Ge (space group P4₃2₁2), evaluated at temperature T = 600 K by r²SCAN => lattice thermal conductivity along the a axis within a single 100 nm grain 4.0 W/(m K), b-axis κph within one 100 nm crystallite 4.0 W/(m K), intragranular κ_lat along the c axis (grain size 100 nm) 2.6 W/(m K)
MgBeSn₂As₄ (magnesium beryllium tin arsenide) (space group I4̄) by r2SCAN + spin-orbit coupling (remark: The undoped crystal's own electrons and holes change the coefficient by 10 μV/K or more up to 10¹⁸ per cm³ at 900 K, and the second set's often at heavier doping and lower temperature too. Those values hang on the gap, and on giving electrons and holes the same relaxation time. r2SCAN usually makes a gap too narrow. HSE06 gives these bands a gap of 1.20 eV) => ni(600 K) 7.5e+15 cm^-3, ni(900 K) 2.8e+17 cm^-3
AlN (aluminum nitride) (space group R3m) by r²SCAN => largest longitudinal component of the piezoelectric stress tensor in any direction 0.90 C m⁻², maximum longitudinal piezoelectric strain coefficient 2.5 pC/N, maximum shear piezoelectric coefficient d 3.4 pC/N, magnitude of the piezoelectric charge constant under hydrostatic pressure 0.2 pC/N, max. longitudinal piezo voltage constant g 32.0 mV m/N, max. coupling kt² 2.4 %
Bi₃ScMo₂O₁₂ (bismuth scandium molybdenum oxide) (space group C2/c) by r²SCAN => static relative permittivity 25
KLi2(OH)3 (space group P21/m) by r2SCAN+rVV10 and r2SCAN => Frohlich constant for electrons 3.57, e⁻ polaron binding energy 196 meV, effective mass of the electron polaron 1.2 m0, effective longitudinal optical phonon frequency 52 meV
kesterite-type Cu₂ZnSnS₄ by r²SCAN => rms displacement of Cu along c at 298 K 0.123 Å, root mean square atomic displacement (Cu, ⊥ c, 298 K) 0.124 Å, rms displacement of Zn along c at 298 K 0.106 Å, root mean square atomic displacement (Zn, ⊥ c, 298 K) 0.108 Å, rms displacement of Sn along c at 298 K 0.090 Å, root mean square atomic displacement (Sn, ⊥ c, 298 K) 0.092 Å
BaPd(SO₄)₂ (space group C2/m) by r²SCAN => E_f -1.7 eV atom⁻¹
ScNbIr2Sb2 (space group Pmn21), holes by HSE06 + spin-orbit coupling => Seebeck coefficient S at T = 900 K and doping concentration 1e+18 cm⁻³ 496 μV/K, Seebeck coefficient S at T = 900 K and doping concentration 1e+19 cm⁻³ 417 μV/K, Seebeck coefficient S at T = 900 K and doping concentration 1e+20 cm⁻³ 225 μV/K, Seebeck coefficient S at T = 900 K and doping concentration 1e+21 cm⁻³ 83 μV/K
BiIn₃S₄ (bismuth indium sulfide) (space group Cc) by r2SCAN + spin-orbit coupling (remark: The undoped crystal's own electrons and holes change the coefficient by 10 μV/K or more up to 10¹⁸ per cm³ at 600 K and up to 10¹⁹ at 900 K, and the second set's often at heavier doping and lower temperature too. Those values, of which some even have their sign reversed, hang on the gap, and on giving electrons and holes the same relaxation time. r2SCAN usually makes a gap too narrow. HSE06 gives these bands a gap of 1.05 eV) => Seebeck coefficient at zero doping and T = 600 K -552 μV/K, Seebeck coefficient at zero doping and T = 900 K -408 μV/K
BeGeAsP (space group I212121) by r²SCAN (remark: signs depend on the cell's orientation) => clamped-ion electro-optic coefficient r63 1.49 pm/V, clamped-ion electro-optic coefficient r41 1.50 pm/V, clamped-ion electro-optic coefficient r52 1.50 pm/V
MgTiN₂ (magnesium titanium nitride) (space group Pnma) by r²SCAN => largest phonon frequency in the Brillouin zone 825 cm-1, highest longitudinal-optic mode frequency at the Brillouin zone centre 825 cm-1, phonon band center 427 cm-1, Debye temperature from the mean phonon frequency 819 K, widest phononic band gap 0 cm-1, zero-point energy 79.4 meV per atom
CaZrS₃ (calcium zirconium sulfide) (space group Pnma) by r²SCAN => Ca a-axis RMS displacement at 298 K 0.104 Å, rms displacement u_rms of Ca along [010] at T = 298 K 0.087 Å, rms displacement of Ca along c at 298 K 0.122 Å, Zr a-axis RMS displacement at 298 K 0.084 Å, rms displacement u_rms of Zr along [010] at T = 298 K 0.074 Å, rms displacement of Zr along c at 298 K 0.085 Å
HgIn₄P₄S (space group R3m) by r2SCAN+rVV10 and r2SCAN => maximum squared thickness-shear coupling factor 0.3 %, largest effective transverse piezoelectric coefficient of a clamped film 0.16 C m⁻², max. energy harvesting FoM 0.2 GPa
SrSnWO₆ (strontium tin tungsten oxide) (space group P3̄1c) by r²SCAN => highest infrared-active longitudinal optical mode frequency 715 cm-1
LiPF₆ (space group R3̄) by r²SCAN => vibrational frequency with the highest IR intensity 799 cm-1, maximum IR mode intensity 1205 km/mol, total intensity of the IR-active modes 2866 km/mol, highest infrared-active longitudinal optical mode frequency 934 cm-1
Sr2Ag(BO3)2 (space group C2/m) by r2SCAN and HSE06 => vibrational frequency with the highest IR intensity 1146 cm-1, maximum IR mode intensity 4156 km/mol, total intensity of the IR-active modes 8672 km/mol, highest infrared-active longitudinal optical mode frequency 1415 cm-1
RbAl(SeO₄)₂ (space group P3̄m1) by r²SCAN (remark: has imaginary modes) => lowest phonon frequency ω_min (imaginary shown as negative) -150 cm-1, largest phonon frequency in the Brillouin zone 1061 cm-1, highest longitudinal-optic mode frequency at the Brillouin zone centre 1038 cm-1
low-temperature argyrodite Li₆AsS₅I by r2SCAN + spin-orbit coupling => ni(900 K) 3.2e+15 cm^-3
SnSO₄ (space group Pnma) by r2SCAN+rVV10 => Sn a-axis RMS displacement at 298 K 0.131 Å, rms displacement u_rms of Sn along [010] at T = 298 K 0.131 Å, rms displacement of Sn along c at 298 K 0.143 Å, S a-axis RMS displacement at 298 K 0.117 Å, rms displacement u_rms of S along [010] at T = 298 K 0.102 Å, rms displacement of S along c at 298 K 0.116 Å
Cs₃Ba₂USe₆ (cesium barium uranium selenide) (space group C2/m) by r2SCAN+rVV10 => vibrational free energy at 50 K 16 meV per atom, vibrational free energy at 100 K 8 meV per atom, vibrational free energy at 200 K -24 meV per atom, vibrational free energy at 298 K -67 meV per atom, vibrational free energy at 600 K -246 meV per atom, vibrational free energy at 1000 K -542 meV per atom
arsenopyrite-type RuAsS, holes by HSE06 + spin-orbit coupling => Seebeck coefficient S at T = 900 K and doping concentration 1e+18 cm⁻³ 775 μV/K, Seebeck coefficient S at T = 900 K and doping concentration 1e+19 cm⁻³ 578 μV/K, Seebeck coefficient S at T = 900 K and doping concentration 1e+20 cm⁻³ 381 μV/K, Seebeck coefficient S at T = 900 K and doping concentration 1e+21 cm⁻³ 194 μV/K
Al3AsTe3 (space group Cm), at 600 K by r2SCAN+rVV10 => median speed of the phonons responsible for heat conduction along the easiest heat-flow direction 1.4 km s⁻¹, median τ of heat-carrying phonons along the κ_max direction 10 ps
CuGePS (space group R3m), evaluated at temperature T = 600 K by r²SCAN => κL,a 8.4 W/(m K), b-axis lattice thermal conductivity 8.4 W/(m K), lattice part of the thermal conductivity along c 7.3 W/(m K)
SrAl2O4 (space group P63), electrons by HSE06 + spin-orbit coupling => Seebeck coefficient S at T = 600 K and doping concentration 1e+18 cm⁻³ -474 μV/K, Seebeck coefficient S at T = 600 K and doping concentration 1e+19 cm⁻³ -279 μV/K, Seebeck coefficient S at T = 600 K and doping concentration 1e+20 cm⁻³ -110 μV/K